First-principles data

6H-cadmium iodide (P3m1), free-standing 2D crystal, thickness of 4 layers by HSE06 → theoretical band gap 3.26 eV; vs expt.: bulk CdI2 (phase not stated): band gap = 3.1 eV (bulk)
RbTlTe (Pnma), neutral Tl interstitial, 24-atom cell, from the pure elements by PBEsol+D3(BJ) (remark: doubtful: it includes the strain energy of another functional's geometry) → formation energy 0.89 eV